Calculated properties

Q: What does PBEsol+DMFT give for a sheet of niobium titanium tin sulfide NbTi<sub>2</sub>Sn<sub>2</sub>S<sub>10</sub> (No. 12) (2 layers)?
A: The largest local d moment surviving at long times in the paramagnet is 0.155 μ_B, the maximum equal-time d-shell moment is 1.653 μ_B and the effective mass enhancement is 1.100.

Task: estimate the PBEsol+DMFT result for V3CoNi2Si3 (P3m1).
Answer: largest local d moment surviving at long times in the paramagnet 1.010 μ_B and maximum equal-time d-shell moment 2.169 μ_B

Task: estimate the PBEsol+DMFT result for a (0001) film of Pt<sub>2</sub>Au intermetallic (about 14 Å thick ({111} on the underlying cubic axes), with Pd for the outermost Pt).
Answer: largest local d moment surviving at long times in the paramagnet 0.054 μ_B, maximum equal-time d-shell moment 0.610 μ_B and effective mass enhancement 1.036

Task: estimate the PBEsol+DMFT result for a neutral Cr vacancy (V<sub>Cr</sub>) (next to 8 Cr) in WCr<sub>3</sub> intermetallic (No. 123) (32-atom cell).
Answer: largest local d moment surviving at long times in the paramagnet 0.270 μ_B and maximum equal-time d-shell moment 2.095 μ_B

Task: estimate the PBEsol+DMFT result for Mo3Al2C (P4132).
Answer: largest local d moment surviving at long times in the paramagnet 0.141 μ_B and maximum equal-time d-shell moment 1.756 μ_B

Task: estimate the PBEsol+DMFT result for Rh<sub>3</sub>Co<sub>4</sub> intermetallic (No. 160).
Answer: largest local d moment surviving at long times in the paramagnet 0.858 μ_B, maximum equal-time d-shell moment 1.672 μ_B and effective mass enhancement 2.038

Q: What does PBEsol+DMFT give for a Ti substitutional on Fe (Ti<sub>Fe</sub>) in AgFeS<sub>2</sub>O<sub>8</sub> (No. 12) (1 in 4) (remark: not the ground state)?
A: The largest local d moment surviving at long times in the paramagnet is 3.796 μ_B and the maximum equal-time d-shell moment is 3.823 μ_B.

Task: estimate the PBEsol+DMFT result for the magnesium manganese iron oxide Mg<sub>6</sub>MnFeO<sub>8</sub> (No. 123).
Answer: largest local d moment surviving at long times in the paramagnet 4.803 μ_B and maximum equal-time d-shell moment 4.822 μ_B

Q: What does PBEsol+DMFT give for a Fe substitutional on Zr (Fe<sub>Zr</sub>) in CdI2-type zirconium ditelluride (1 in 9)?
A: The largest local d moment surviving at long times in the paramagnet is 2.393 μ_B and the maximum equal-time d-shell moment is 2.649 μ_B.

Task: estimate the PBEsol+DMFT result for an O substitutional on N (O<sub>N</sub>) (next to 3 Hf and 3 Nb) in hafnium niobium chromium nitride Hf<sub>2</sub>NbCr<sub>2</sub>N<sub>5</sub> (No. 160) (1 in 20).
Answer: largest local d moment surviving at long times in the paramagnet 2.782 μ_B and maximum equal-time d-shell moment 3.020 μ_B

Q: What does PBEsol+DMFT give for Sr<sub>2</sub>MnTe<sub>2</sub>F<sub>2</sub> (No. 115)?
A: The largest local d moment surviving at long times in the paramagnet is 4.813 μ_B and the maximum equal-time d-shell moment is 4.833 μ_B.

Q: What does PBEsol+DMFT give for a Mn substitutional on Sc (Mn<sub>Sc</sub>) in LaScAl<sub>2</sub> intermetallic (No. 225) (1 in 8)?
A: The largest local d moment surviving at long times in the paramagnet is 3.878 μ_B and the maximum equal-time d-shell moment is 3.961 μ_B.

Q: What does PBEsol+DMFT give for a (100)-oriented surface of TiPt<sub>7</sub> intermetallic (No. 139) (5.8 Å film)?
A: The largest local d moment surviving at long times in the paramagnet is 0.055 μ_B, the maximum equal-time d-shell moment is 1.552 μ_B and the effective mass enhancement is 1.011.

Q: What does PBEsol+DMFT give for a (100)-oriented surface of MoIr<sub>2</sub>Co intermetallic (No. 139) (5.7 Å film)?
A: The largest local d moment surviving at long times in the paramagnet is 1.393 μ_B, the maximum equal-time d-shell moment is 1.822 μ_B and the effective mass enhancement is 2.321.

Q: What does PBEsol+DMFT give for Co<sub>2</sub>PtCu<sub>5</sub> intermetallic (No. 65)?
A: The largest local d moment surviving at long times in the paramagnet is 1.622 μ_B and the maximum equal-time d-shell moment is 1.834 μ_B.

Task: estimate the PBEsol+DMFT result for Ta<sub>2</sub>FeIr<sub>2</sub>NiZn<sub>2</sub> (No. 115).
Answer: largest local d moment surviving at long times in the paramagnet 0.460 μ_B and maximum equal-time d-shell moment 1.772 μ_B